Calculated properties

At the r2SCAN+rVV10 with HSE06 band edges level, SrF2(111) (fluorite type) covered by Al(001) shows an Ec − EF at the interface of 2.87 eV. At the r2SCAN with hybrid band edges level, amorphous Sc0.6Ge0.4O1.24N0.31 on a 4H-SiC substrate (remark: a learned potential made the glass) shows a VBO (barrier for holes) of 1.425 eV. According to r2SCAN+rVV10 with HSE06 band edges, the MgO(100)/tetragonal GeO2(100) heterointerface has a valence band step from GeO2 to MgO of 0.26 eV and a conduction band step from GeO2 to MgO of 3.21 eV. According to r2SCAN+rVV10, Au(100) deposited on Sn2S3(001) (remark: this method failed a lab check: work of separation) has a work of interfacial separation of 0.73 J m⁻².